When a (010) slab of monoclinic C7Nb10 (space group No. 12) (15.5 Å thin film) is calculated with GAM (remark: doubtful: it includes the strain energy of another functional's geometry), the surface energy is 2.81 J/m2.